LaMnFeCrN4 (P1), spin polarization neglected / r2SCAN / D_calc 6.36 g/cm3 / cohesive energy 4.75 eV atom⁻¹ / DOS at the Fermi level 0.726 per eV per atom
Ta2CuB2 (Cmmm) / r2SCAN / D_calc 13.08 g/cm3 / decomposition energy ΔE_d (compound minus competing phases) 128 meV/atom / cohesive energy 7.02 eV atom⁻¹ / DOS at the Fermi level 0.26 per eV per atom
Cu3IrO5 (P-1) / r2SCAN / D_calc 7.99 g/cm3 / decomposition energy ΔE_d (compound minus competing phases) 81 meV/atom / cohesive energy 4.42 eV atom⁻¹ / DOS at the Fermi level 0.20 per eV per atom
Li2Ti2Tc2O9 (P-3c1) / r2SCAN / D_calc 4.87 g/cm3 / cohesive energy 5.80 eV atom⁻¹
Th3Ga2S2 (R-3m) / r2SCAN / D_calc 9.28 g/cm3 / decomposition energy ΔE_d (compound minus competing phases) 25 meV/atom / cohesive energy 5.66 eV atom⁻¹ / DOS at the Fermi level 0.51 per eV per atom
Fe2PdS4 (P4122) / r2SCAN+rVV10 / D_calc 4.76 g/cm3 / decomposition energy ΔE_d (compound minus competing phases) 62 meV/atom / cohesive energy 4.27 eV atom⁻¹ / DOS at the Fermi level 0.65 per eV per atom
AuIn2Bi (P-3m1) / r2SCAN+rVV10 / D_calc 10.11 g/cm3 / decomposition energy ΔE_d (compound minus competing phases) 42 meV/atom / cohesive energy 3.09 eV atom⁻¹ / DOS at the Fermi level 0.36 per eV per atom
W2FeSn (I4/mmm) / r2SCAN / D_calc 13.25 g/cm3 / decomposition energy ΔE_d (compound minus competing phases) 295 meV/atom / cohesive energy 5.67 eV atom⁻¹ / DOS at the Fermi level 0.33 per eV per atom
Cu2Ni2O5 (C2/m) / r2SCAN+U / D_calc 6.16 g/cm3 / decomposition energy ΔE_d (compound minus competing phases) 42 meV/atom
Nd2NiHfAs2F4 (P3m1) / HSE06 / D_calc 7.80 g/cm3 / decomposition energy ΔE_d (compound minus competing phases) 37 meV/atom
HfMn2C2 (P63/mmc) / r2SCAN / D_calc 9.19 g/cm3 / decomposition energy ΔE_d (compound minus competing phases) 221 meV/atom / cohesive energy 5.87 eV atom⁻¹ / DOS at the Fermi level 0.36 per eV per atom
V3GeH (P42/mmc) / r2SCAN / D_calc 6.77 g/cm3 / decomposition energy ΔE_d (compound minus competing phases) -23 meV/atom / cohesive energy 4.43 eV atom⁻¹ / DOS at the Fermi level 0.27 per eV per atom
Co2MnSiO6 (P2/c) / r2SCAN+U / D_calc 4.16 g/cm3 / decomposition energy ΔE_d (compound minus competing phases) 197 meV/atom
CoPd3S (R-3c) / r2SCAN / D_calc 9.65 g/cm3 / decomposition energy ΔE_d (compound minus competing phases) 95 meV/atom / cohesive energy 4.12 eV atom⁻¹ / DOS at the Fermi level 0.45 per eV per atom
FeSn(SeO3)2 (P63/mmc) / r2SCAN+U+rVV10 / D_calc 4.23 g/cm3 / decomposition energy ΔE_d (compound minus competing phases) 295 meV/atom
SrCoMoN3 (Cc) / r2SCAN / D_calc 5.67 g/cm3 / decomposition energy ΔE_d (compound minus competing phases) 104 meV/atom / cohesive energy 4.99 eV atom⁻¹
Ga2ZrO3 (P4/nmm) / r2SCAN / D_calc 5.73 g/cm3 / decomposition energy ΔE_d (compound minus competing phases) 187 meV/atom / cohesive energy 5.59 eV atom⁻¹ / DOS at the Fermi level 0.08 per eV per atom
Al6B (Pmmm), spin polarization neglected / r2SCAN / D_calc 2.80 g/cm3 / cohesive energy 3.90 eV atom⁻¹ / DOS at the Fermi level 0.342 per eV per atom
Cu3FeRh4O9 (P-6m2) / r2SCAN+U / D_calc 6.77 g/cm3
Ti2SiN4 (C2/m) / r2SCAN / D_calc 4.06 g/cm3 / decomposition energy ΔE_d (compound minus competing phases) 112 meV/atom / cohesive energy 6.19 eV atom⁻¹
CsYSn4S10 (P-1) / r2SCAN+rVV10 / D_calc 3.87 g/cm3 / decomposition energy ΔE_d (compound minus competing phases) 18 meV/atom / cohesive energy 4.03 eV atom⁻¹
PaFe2Al (Fm-3m) / r2SCAN / D_calc 9.50 g/cm3 / decomposition energy ΔE_d (compound minus competing phases) 219 meV/atom / cohesive energy 4.86 eV atom⁻¹ / DOS at the Fermi level 0.78 per eV per atom
ScAg2Sn (P63/mmc) / r2SCAN / D_calc 7.71 g/cm3 / decomposition energy ΔE_d (compound minus competing phases) 128 meV/atom / cohesive energy 3.50 eV atom⁻¹ / DOS at the Fermi level 0.51 per eV per atom
ScRuMoO6 (P-421m) / r2SCAN / D_calc 5.52 g/cm3 / decomposition energy ΔE_d (compound minus competing phases) 93 meV/atom / cohesive energy 5.91 eV atom⁻¹ / DOS at the Fermi level 0.13 per eV per atom